{"compound": "bare TiN(100) versus amorphous SiO2 with 4.1 OH per nm²", "system": "initial uptake of dicarbonyl(methylcyclopentadienyl)(nitrosyl)molybdenum after the inhibitor butanethiol (100 Pa; a layer with a one-molecule gap in each cell wherever it stays), precursor at 10 Pa", "method": "transition-state theory on optB88-vdW//r2SCAN+rVV10 (no better than guessing on published processes)", "remark": "r2SCAN+rVV10 missed its lab check on sticking probabilities; first steps on ideal surfaces, not a film's selectivity; one patch of a glass that a learned potential made; the limits are for a further step that takes 1 s or no time; the slab has a lower form; this approach missed its lab check on selectivity; uptake on TiN(100) is rough", "lower-bound log₁₀ uptake-rate ratio, TiN(100)/SiO2, at 150 °C": -22.6, "lower-bound log₁₀ uptake-rate ratio, TiN(100)/SiO2, at 350 °C": -11.1, "upper limit of the base-10 logarithm of the uptake rate on TiN(100) relative to SiO2 at 150 °C": -11.6, "upper limit of the base-10 logarithm of the uptake rate on TiN(100) relative to SiO2 at 350 °C": -8.6}